First-principles data

Within harmonic transition-state theory on rev-vdW-DF2, the reaction Ru(EtCp)(dmpd)* + O* → Ru(CH3C(CH)CHC(CH2)CH3)(EtCp)* + OH* on Ru(0001) precovered with 7.5 O per nm² (1.59 nm² cell, dmpd: 2,4-dimethylpentadienyl) (remark: this method missed its lab check on clean surfaces' barriers; may be too fast, as any rise to the separated fragments isn't counted) is found to have a common logarithm of the rate constant of the forward reaction in s⁻¹ per site, at 200 °C and unit coverages of 6.8, a common logarithm of the rate constant of the forward reaction in s⁻¹ per site, at 300 °C and unit coverages of 7.9 and a common logarithm of the rate constant of the forward reaction in s⁻¹ per site, at 400 °C and unit coverages of 8.8.
Within harmonic transition-state theory on rev-vdW-DF2, dissociation of adsorbed CH into C* and H* on Mo(111) (remark: this method missed its lab check on barriers) is found to have a log10 k$_f$(200 °C) in s⁻¹ of 6.3, a log10 k$_f$(300 °C) in s⁻¹ of 7.5, a log10 k$_f$(400 °C) in s⁻¹ of 8.4 and a log10 of the backward rate constant in site⁻¹ s⁻¹ at 300 °C and unit coverages of 7.0.
the reaction HCOOH* → CHOH* + O* on Rh(111) precovered with 9.9 CO per nm² (1.01 nm² cell) was studied in harmonic transition-state theory on rev-vdW-DF2 (remark: this method missed its lab check on clean surfaces' barriers; the barrier may be too high, as the path starts above the reactants' lowest state), where its log10 k$_f$(200 °C) in s⁻¹ equals -8.8, its log10 k$_f$(300 °C) in s⁻¹ equals -5.2, its log10 k$_f$(400 °C) in s⁻¹ equals -2.7, its log10 of the backward rate constant in site⁻¹ s⁻¹ at 300 °C and unit coverages equals 4.9 and its log10 of the reactive sticking coefficient at 300 °C, neglecting site blocking by the layer equals -14.9.
Within harmonic transition-state theory on r2SCAN+rVV10//rev-vdW-DF2, the reaction SiH3N(CH3)2* → N(CH3)2* + SiH3* on W(110) (remark: the same calculation in rev-vdW-DF2 missed its lab check on barriers; it probably has a faster way to split) is found to have a log10 k$_f$(200 °C) in s⁻¹ of 8.6, a log10 k$_f$(300 °C) in s⁻¹ of 9.5, a log10 k$_f$(400 °C) in s⁻¹ of 10.1, a log10 of the backward rate constant in site⁻¹ s⁻¹ at 300 °C and unit coverages of 6.4 and a log10 of the probability of reaction per surface impingement from the gas at 300 °C of 0.0.
Within harmonic transition-state theory on optB88-vdW//rev-vdW-DF2, *Al(C$_2$H$_5$)Cl → *AlCl + *C$_2$H$_5$ on the Al-terminated (110) facet of Al$_3$Ta (remark: the same calculation in rev-vdW-DF2 missed its lab check on barriers; no saddle, and the path may rise further) is found to have a log10 k$_f$(200 °C) in s⁻¹ of 6.4, a log10 k$_f$(300 °C) in s⁻¹ of 7.5, a log10 k$_f$(400 °C) in s⁻¹ of 8.2 and a log10 of the backward rate constant in site⁻¹ s⁻¹ at 300 °C and unit coverages of 12.6.
HCOO* → HCO* + O* on Co(0001) was studied in harmonic transition-state theory on r2SCAN+rVV10//rev-vdW-DF2 (remark: the same calculation in rev-vdW-DF2 missed its lab check on barriers), where its log10 k$_f$(200 °C) in s⁻¹ equals 3.8, its log10 k$_f$(300 °C) in s⁻¹ equals 5.3, its log10 k$_f$(400 °C) in s⁻¹ equals 6.3 and its log10 of the backward rate constant in site⁻¹ s⁻¹ at 300 °C and unit coverages equals 7.1.
bond scission in SiHCl$_2$* yielding SiHCl* + Cl* on hexagonal MoSi$_2$(10-11) terminated by Si atoms was studied in harmonic transition-state theory on optB88-vdW//rev-vdW-DF2 (remark: the same calculation in rev-vdW-DF2 missed its lab check on barriers), where its log10 k$_f$(200 °C) in s⁻¹ equals 11.6, its log10 k$_f$(300 °C) in s⁻¹ equals 11.7, its log10 k$_f$(400 °C) in s⁻¹ equals 11.8 and its log10 of the backward rate constant in site⁻¹ s⁻¹ at 300 °C and unit coverages equals 5.8.
Within harmonic transition-state theory on RPBE//rev-vdW-DF2, Al–Cl bond cleavage in Al(CH$_3$CH(CH$_2$)CH$_3$)Cl$_2$* yielding Al(CH$_3$CH(CH$_2$)CH$_3$)Cl* and Cl* on the Al/Sc termination of Al$_3$Sc(111) is found to have a log10 k$_f$(200 °C) in s⁻¹ of 11.7, a log10 k$_f$(300 °C) in s⁻¹ of 11.8, a log10 k$_f$(400 °C) in s⁻¹ of 11.9, a log10 of the backward rate constant in site⁻¹ s⁻¹ at 300 °C and unit coverages of 9.4 and a log10 of the probability of reaction per surface impingement from the gas at 300 °C of -1.2.
CCHCH$_2$CCCHCHC* → CCHCHCCCH$_2$CC* + H* on Ir(211) was studied in harmonic transition-state theory on r2SCAN+rVV10//rev-vdW-DF2 (remark: the same calculation in rev-vdW-DF2 missed its lab check on barriers), where its log10 k$_f$(200 °C) in s⁻¹ equals 3.1, its log10 k$_f$(300 °C) in s⁻¹ equals 5.1, its log10 k$_f$(400 °C) in s⁻¹ equals 6.5 and its log10 of the backward rate constant in site⁻¹ s⁻¹ at 300 °C and unit coverages equals 4.5.
the reaction NHNH* → 2 NH* on N-terminated ε-TaN(10-11) was studied in harmonic transition-state theory on RPBE//rev-vdW-DF2, where its log10 k$_f$(200 °C) in s⁻¹ equals 4.5, its log10 k$_f$(300 °C) in s⁻¹ equals 6.1, its log10 k$_f$(400 °C) in s⁻¹ equals 7.3, its log10 of the backward rate constant in site⁻¹ s⁻¹ at 300 °C and unit coverages equals -13.4 and its log10 of the probability of reaction per surface impingement from the gas at 300 °C equals 0.0.